Computed values

gaseous MnEt(CO)4, name: tetracarbonyl(ethyl)manganese by ωB97M-V//ωB97X-D3(BJ) → proportion of Mn 3d character in the extra electron's orbital at the rearranged anion geometry 46 %, proportion of C 2p character in the extra electron's orbital at the rearranged anion geometry 28 %, proportion of O 2p character in the extra electron's orbital at the rearranged anion geometry 13 %, proportion of C 2s character in the extra electron's orbital at the rearranged anion geometry 5 %, attached-electron orbital fraction outside the space of occupied free-atom shells at the rearranged anion geometry 5 %, ⟨r²⟩^(1/2) of the extra electron's orbital in the rearranged anion 1.7 Å